DFT results

r2SCAN+SOC gives the Hf4NbZn5(101) surface in P4/mmm (thickness t = 13.0 Å) a calculated band gap of 0.00 eV. GGA-PBEsol gives HfZrNb3MoN6 in Amm2 a volume of 10.7 Å³ per atom. r²SCAN gives the BaPd2InAl(100) surface in P4/nmm (thickness t = 4.6 Å) a work function of 2.17 eV. r²SCAN gives the ScCoTiSi2(010) surface in C2/m (thickness t = 3.9 Å) a work function of 4.12 eV. PET-OMAD-S+D3(BJ) (machine-learned potential) gives InAl3Ga2Se5S in Cm a volume of 23.3 Å³ per atom. r2SCAN+rVV10 gives Cu substituting for Ge (site 2 of 3) in SnGe3Te4 in Pm (1 in 12) a lattice constant a of 7.283 Å, a lattice constant b of 4.223 Å, a lattice constant c of 7.767 Å, a mean distance from the doped site to its 3 nearest neighbours of 2.538 Å and a change in volume per atom of -0.863 %. MACE-MPA-0 (machine-learned potential) predicts that the VW8(100) surface in I4/mmm (thickness t = 18.8 Å) has a surface energy of 4.17 J/m². HSE predicts that TaNb6 in I4/mmm (remark: doubtful: it includes the strain energy of another functional's geometry) has a formation energy of 0.00 eV per atom. GGA-PBEsol predicts that GdCoPb2Si in Fmm2 has a bulk modulus of 81 GPa. optB86b-vdW gives SrSiV2O8 in P-3 (remark: doubtful: it includes the strain energy of another functional's geometry) a formation energy of -2.79 eV per atom. GGA-PBEsol gives Ag4TeSe2S3 in C2/m a formation energy of -0.03 eV per atom. r2SCAN+SOC gives Ta3Mo2Rh in Cmmm (remark: doubtful: it includes the strain energy of another functional's geometry) a formation energy of -0.35 eV per atom. HSE predicts that a neutral vacancy on the antimony sublattice in Mg2ScSbO6 in R3 (supercell size: 40 atoms) has a calculated widest gap near the Fermi level of 2.479 eV, a calculated gap between filled and empty levels of 1.143 eV, a net spin moment of the cell of 5 μB and a largest spin moment on one atom of 0.695 μB. r²SCAN gives FeZnSn2O6 in R3 a lattice constant a of 5.317 Å and a lattice constant c of 14.12 Å. r²SCAN predicts that the AlB2-type YB2(10-11) surface (thickness t = 15.9 Å) has a mean distance to the nearest neighbour of 2.119 Å, a distance between the film's outermost nuclei of 13.98 Å and a shortest distance between two atoms of 1.802 Å. MS-PBEl predicts that the Pb5CdS6(10-10) surface in P-3m1 (thickness t = 7.1 Å) has an ionization potential of 5.02 eV. GGA-PBEsol gives a neutral H interstitial in V13Cr3 in Amm2 (32-atom cell) a density of states within about 0.4 eV of the Fermi level of 1.314 states/eV per atom. GGA-PBEsol predicts that a neutral hydrogen interstitial defect in CaNi4Sb2 in P4_2/mnm (supercell size: 28 atoms) has a density of states within about 0.4 eV of the Fermi level of 0.788 states/eV per atom. DFT-LDA predicts that lead at the tin position in Sr2HfSnO6 in I4/m (1/4 substitution) (remark: doubtful: it includes the strain energy of another functional's geometry) has a substitution energy of 3.09 eV. r²SCAN gives sulfur at the oxygen position in anti-Ruddlesden–Popper Ca4Bi2O (1/5 substitution) a lattice constant a of 4.808 Å, a lattice constant c of 16.62 Å, a mean distance from the doped site to its 4 nearest neighbours of 2.621 Å and a change in volume per atom of 3.746 %. HSE03 gives a neutral O interstitial in ZrTa2AlC2 in P63/mmc (48-atom cell) (remark: doubtful: the average over energy may be far from the value at the Fermi level itself, and can even change the other way) a density of states within about 0.4 eV of the Fermi level of 0.244 states/eV per atom. vdW-DF predicts that Ca4LaSe5 in I4/mmm (remark: doubtful: it includes the strain energy of another functional's geometry) has a formation energy of -2.16 eV per atom. rev-vdW-DF2 gives the (110) surface of NbRu3Ge2 in P4/mmm (6.3 Å film) a work function of 4.74 eV. optB88-vdW gives a neutral hydrogen interstitial defect in Ba3As2P in P-62m (vs. pure elements, 36 atoms/cell) (remark: doubtful: it includes the strain energy of another functional's geometry) a formation energy of 0.38 eV.